DFT results

- C4N5Te3 [P-1]: HSE06+D3(BJ) enthalpy of formation 0.6 eV per atom
- Zr3Rh [Pm-3n, #223]: MS-B86bl cell volume per atom 20 A^3/atom
- Mg2Zn3Se2O3 [P1, #1]: HSE06 cell volume per atom 16 A^3/atom
- Pb7S5SeTe [R3m, #160]: GAM (remark: doubtful) harmonic average of the effective mass of holes over crystal directions 0.176 m_0
- Ca7Bi3O2 [I4/mmm], +0.8% biaxial strain in the (001) plane: HSE06 calculated bandgap 0.0 eV
- Hf4AlC3 [P6_3/mmc, #194], lattice fixed to that of Hf4InC3: PBEsol 589 nm reflectivity 46.85 %, refractive index at a wavelength of 589 nm 3.024, extinction coefficient at 589 nm 2.562, refractive index at a wavelength of 193 nm 1.856, extinction coefficient at 193 nm 1.868
- VFeRhPt [Pmmm, #47]: LDA (remark: doubtful) enthalpy of formation -0.4 eV per atom
- InSb2Se4 [Cm, #8], ordered R3m structure: MACE-MPA-0 (machine-learned potential) (remark: doubtful: it includes the strain energy of another functional's geometry) ΔE relative to the C2/m ordered structure (40% unlike pairs) 18.89 meV per atom
- Ti3TaZn2C2 [P3m1]: PET-MAD-S 1.6 (machine-learned potential) second-order elastic constant C44 70.59 GPa, Hill-averaged Poisson ratio 0.262, vL (polycrystal) 5.866 km/s, polycrystalline transverse sound velocity 3.333 km/s, Debye temperature ΘD from the average sound velocity 462.5 K
- CaFeRhP2 [C2, #5]: MS2 density of states N(E) averaged over approximately EF ± 0.4 eV 0.335 states/eV per atom
- W2TiS5Te [Cm], -0.5% biaxial strain in the (001) plane: r2SCAN+D3(BJ) strain energy Es 0.435 meV per atom, average in-plane stress (σxx + σyy)/2 (tensile > 0) -0.590 GPa
- MnGaB [Cmmm, #65]: SG4 density of states N(E) averaged over approximately EF ± 0.2 eV 0.488 states/eV per atom
- V4Ni3Co [P4/mmm, #123]: SevenNet-0 (machine-learned potential) cell volume per atom 12 A^3/atom
- Y4LuP5 [I4/m]: r2SCAN density 5.043 g/cm^3, mean distance to the closest neighbouring atom 2.808 Å, unit cell dimension a 8.936 Å, unit-cell edge length c 5.653 Å, average Lu-site bond length (6 nearest neighbors) 2.805 Å
- In2ZrBr2I4 [C2/m]: PBEsol (remark: doubtful) harmonic average of the effective mass of holes over crystal directions 0.601 m_0
- Cu2ZnSiSSe3 [Cm, #8]: r2SCAN cell volume per atom 20 A^3/atom
- Ba2MoWO6 [Fm-3m, #225]: WC (remark: doubtful: it includes the strain energy of another functional's geometry) enthalpy of formation -2.5 eV per atom
- Pt3SSe2Te3 [P3m1, #156]: LDA (remark: doubtful: it includes the strain energy of another functional's geometry) enthalpy of formation -0.4 eV per atom
- chalcopyrite silver aluminium sulfide, pressurized to 2 GPa: vdW-DF-cx calculated bandgap 2.1 eV; vs experimental value: AgAlS2 (chalcopyrite, I-42d) at ambient pressure: band gap 3.13 eV
- UAsTe [I4/mmm, #139]: SevenNet-l3i5 (machine-learned potential) enthalpy of formation -0.7 eV per atom
- ordered Ge0.5Si0.5O2 [C222_1, #20], +1% equibiaxial strain in (010): HSE06@PBE calculated minimum vertical band gap 6.316 eV
- ordered FeS0.25Te0.75 [P4mm, #99]: r2SCAN+rVV10 (remark: doubtful) cell volume per atom 21 A^3/atom
- HfAu4Zn [C2/m, #12]: MACE-MPA-0 (machine-learned potential) G_Hill 38.02 GPa, Hill-averaged Young's modulus 104.7 GPa, Hill-averaged Poisson ratio 0.377, vL (polycrystal) 3.479 km/s, polycrystalline transverse sound velocity 1.546 km/s, Debye temperature ΘD from the average sound velocity 198.4 K
- Ba3ZrTi2O9 [Cmmm, #65], pressurized to 6 GPa: LDA calculated bandgap 2.1 eV